First-principles data

Within harmonic transition-state theory on optB88-vdW//rev-vdW-DF2, Rh(acac)(CO)₂* → Rh(CO)₂* + acac* on Rh(111) with 6.4 CH₃ nm⁻² preadsorbed (1.57 nm² cell, acac: acetylacetonate) (remark: the same calculation in rev-vdW-DF2 missed its lab check on clean surfaces' barriers; any barrier to entering the layer is left out; DFT didn't follow the whole path; may be too fast, as any rise to the separated fragments isn't counted) is found to have a log10 γ (reaction probability per gas-phase collision with the surface, no blocking by the layer, 300 °C) of -8.9.

An O atom (bonded to 2 Ga and 1 Zn; 3.12 Å from the defect) at interstitial H (charge +1; as a hydroxyl; nearest metals Ga at 2.4 Å, In at 2.8 Å, Ga at 2.8 Å, Ga at 3.0 Å and In at 3.1 Å) in amorphous In-Ga-Zn oxide (In:Ga:Zn = 1:4:1) was studied in DFT-r2SCAN (remark: such values missed their lab check; a learned potential made the glass), where its electric quadrupole coupling constant C_Q of the O-17 nucleus equals 4.60 MHz and its electric field gradient asymmetry parameter equals 0.68.

Within ωB97X-D3(BJ), the homogeneous gas reaction in which Ru(CH₂CHCHCH₂)(CO)₂ oxidatively adds CH₄ to afford RuH(CH₂CHCHCH₂)(CH₃)(CO)₂ is found to have a singlet TS entropy with respect to the isolated reactants (step 1 of 2, 298 K, 1 bar) of -94.7 J/(mol K) and a ΔZPE‡ relative to separated reactants (singlet path, step 1 of 2) of -1.9 kJ/mol.

Within r²SCAN with half a core hole, an O atom (neighbours Ga at 1.87 Å (which has 5 O), Ga at 1.93 Å (5 O), Ga at 1.95 Å (5 O)) in amorphous gallium zinc oxide with an atomic Ga:Zn ratio of 5:1 (no defects, quench #3, broadening = 1 eV, energy calibrated to expt. ZnO peak) (remark: such values missed their lab check; a learned potential made the glass) is found to have an oxygen K-edge absorption peak energy (5th of 5 peaks) of 545.3 eV.

An O atom (bonded to 2 Ga and 1 Zn; 3.37 Å from the defect) at interstitial H (charge -1; as a hydroxyl; nearest metals Ga at 2.3 Å, Zn at 2.4 Å, Zn at 2.5 Å, Zn at 2.6 Å and In at 2.6 Å) in a-InGaZnO₄ (cooling rate 3 K/ps) was studied in LAK on r²SCAN geometries (remark: such values missed their lab check; a learned potential made the glass; it may ionize in a larger cell; metals trap two of the electrons, and in HSE06 such forms are almost never as stable as charge +1), where its electric quadrupole coupling constant C_Q of the O-17 nucleus equals 4.30 MHz.

A C atom (bonded to 3 H and C; one of 2 alike) of intact adsorbed iPrOH on hydroxylated m-HfO₂(1̄11) with terminal and bridging OH coverages of 2.3 and 2.3 nm⁻² (areal coverage of 0.76 per square nanometer) was studied in HSE06 ΔSCF on r²SCAN+rVV10 geometries (remark: not checked against measurements), where its carbon 1s binding-energy shift relative to gas-phase (CH3)2CHOH C bonded to 3 H and C, averaged over 2 such atoms equals -0.43 eV.

An O atom (neighbours In at 2.01 Å (which has 5 O), In at 2.11 Å (5 O), In at 2.19 Å (5 O); 2.63 Å from the defect) at an O vacancy (charge +2; the missing O was bonded to 3 In and 1 Ga; nearest metals In at 2.3 Å, In at 2.4 Å, Ga at 2.4 Å, In at 2.5 Å and Ga at 3.7 Å) in a-In–Ga–Zn–O with cation ratio In:Ga:Zn = 3:2:1 (convolved with a 1 eV broadening function, energies calibrated on the observed peak of ZnO) was studied in r²SCAN with a full core hole (remark: such values missed their lab check; a learned potential made the glass), where its rising-edge energy at 0.25 Mb in the O K-edge absorption spectrum equals 530.45 eV, its O K-edge XAS intensity-weighted average energy (IWAE, 528–548 eV) equals 538.29 eV, its position of the 1st of 4 absorption peaks at the O K edge equals 532.8 eV, its O K-edge absorption peak energy (2nd of 4 peaks) equals 538.6 eV, its photon energy at the 3rd of 4 O K-edge absorption maxima equals 539.9 eV and its oxygen K-edge absorption peak energy (4th of 4 peaks) equals 544.9 eV.

An O atom (bonded to 1 In, 2 Ga and 1 Zn; 3.92 Å from the defect) at an O vacancy with one H 6.0 Å away (charge -1; as H on metal; the missing O was bonded to 1 In and 2 Ga; the metals nearest to the vacant site are In at 2.0 Å, Zn at 2.3 Å, Ga at 2.5 Å, Ga at 3.0 Å and In at 3.1 Å) in a-In–Ga–Zn–O with cation ratio In:Ga:Zn = 2:3:1 was studied in HSE06 on r²SCAN geometries (remark: such values missed their lab check; a learned potential made the glass; it may ionize in a larger cell; metals trap two of the electrons, and in HSE06 such forms are almost never as stable as charge +1), where its electric quadrupole coupling constant C_Q of the O-17 nucleus equals -3.14 MHz.

An O atom (bonded to 4 In at 2.12 to 2.24 Å) (the higher in coupling of 2 such) in a-In–Ga–Zn–O with cation ratio In:Ga:Zn = 10:1:1 (pristine, quenched model 5) was studied in LAK on r²SCAN geometries (remark: such values missed their lab check; a learned potential made the glass), where its electric quadrupole coupling constant C_Q of the O-17 nucleus equals 1.59 MHz.

An O atom (in C4CrO4; bonded to C; one of 3 alike) of reacted Cr(CO)6 (split into C4CrO4 (on Ir), CO2 (with O from the slab, with no bond to the surface) and CO (on Ir)) on Ir(111) with a quarter monolayer of O adsorbed at fcc hollows in a (2×2) pattern (areal coverage of 0.98 per square nanometer) was studied in PBEsol ΔSCF on r²SCAN+rVV10 geometries (remark: not checked against measurements; other products may be lower), where its O 1s BE shift (after adding the work function of the surface without adsorbates, reference: O attached to C in Cr(CO)₆ vapor) equals -2.11 eV.

Within optB88-vdW//rev-vdW-DF2, Ni(CH2CHCH2)2 adsorbed on Ni-terminated δ-Ni2Si(100) (axes b < a < c) precovered with 22.9 Ni per nm² (1.05 nm² cell) (remark: the same calculation in rev-vdW-DF2 missed its lab check on clean surfaces; close to its periodic image, so may depend on the cell's size; an adsorbed state may be short-lived) is found to have an adsorption energy ΔE_ads (exothermic negative) of -3.63 eV and an E_ads − E_ads(clean surface), positive if weaker of -0.71 eV.

The recoil ejection of AlF from the surface of initially bare Al(110), then modified (added F: 6.7 per nm²) (kick along the outward normal to the group AlF as a whole, which has 4 Al-F bonds to the surface and whose Al lies 1.64 Å below the highest atom, 0.90 nm² cell at 0 K, one trajectory after a recoil of 8.25 eV) was studied in r²SCAN molecular dynamics, where its local moment μ(AlF) (within atomic spheres, t = 9.04 fs) equals 0.00 Bohr magnetons, its local moment μ(AlF) (within atomic spheres, t = 21.25 fs) equals 0.00 Bohr magnetons, its local moment μ(AlF) (within atomic spheres, t = 37.35 fs) equals 0.37 Bohr magnetons, its local moment μ(AlF) (within atomic spheres, t = 63.5 fs) equals 0.11 Bohr magnetons and its local moment μ(AlF) (within atomic spheres, t = 92.76 fs) equals 0.00 Bohr magnetons.

Within optB88-vdW//rev-vdW-DF2, the reaction Cu(hfac)2* → Cu(CF3C(O)CC(CF3)O)(hfac)* + H* on Al/Cu-terminated θ-CuAl2(101) (hfac: hexafluoroacetylacetonate) (remark: the same calculation in rev-vdW-DF2 missed its lab check; a bond is so stretched that an adsorbate may be little more than its pieces; the surface itself rearranges; the barrier may be far too high, as the path may not begin at the reactant's lowest pose; it probably has a faster way to split) is found to have a forward activation barrier from the adsorbed reactant of 1.54 eV.

MoOCl₄* + H* → MoOCl₃* + HCl* on Mo/Si-terminated tetragonal MoSi₂(110) was studied in r²SCAN+rVV10//rev-vdW-DF2 (remark: this method puts whole depositions too far uphill), where its ΔE_rxn (species adsorbed separately) equals 0.38 eV.

Si on Ge's site next to a vacancy of Ge in rutile GeO2 [P42/mnm] (charge -2, spin 1, about C1 symmetry, nucleus: Ge with 6 O at 1.85 to 1.91 Å, 1.91 Å from the atom with the most spin) was studied in r²SCAN on HSE06 geometries (remark: the isotropic part lacks core polarization), where its ⁷³Ge Fermi contact hyperfine interaction equals 5.69 MHz and its b(⁷³Ge) (hyperfine tensor with A∥ = a + 2b) equals -0.13 MHz.

a shorted capacitor of polar (Pca21) Hf0.5Zr0.5O2 (111) between Pt(111) electrodes (6 cation planes thick, ordered alloy, fcc Pt strained to fit the film, abrupt single-domain model, polarization counted from cubic fluorite, with Nb in place of all the outermost cations and 1/2 O added for each outermost cation at its top interface, polarized away from the top interface) was studied in TASK on r²SCAN+rVV10 geometries (remark: not checked against measurements; an electrode reconstructed), where its out-of-plane electric field Ez inside the film (negative if antiparallel to P) equals 3.8 MV/cm.